{"formula": "Na2ZnHfO4", "sg": "C2/m", "case": "+2.4% shear strain between [010] and [100]", "xc": "PBE0", "calculated lowest direct band-gap energy E_dir [eV]": 5.801}
{"formula": "trigonal AlBN2", "sg": "P3m1", "xc": "GW (G₀W₀@PBE)", "calculated lowest direct band-gap energy E_dir [eV]": 6.488}
{"formula": "rhombohedral InGaO3", "sg": "R3c", "measured": "InGaO3 (β-Ga2O3 type, C2/m): band gap = 3.3 eV (approximate)", "xc": "GGA-PBE", "calculated lowest direct band-gap energy E_dir [eV]": 1.818}
{"formula": "Sn2Ge2SSe3", "sg": "Pm", "xc": "rev-vdW-DF2", "calculated lowest direct band-gap energy E_dir [eV]": 0.791}